{"formula": "triclinic Ba2Ag2WTe5", "sg": "#2", "xc": "DFT-r2SCAN", "magnetic moment per atom [μB/atom]": 0.00}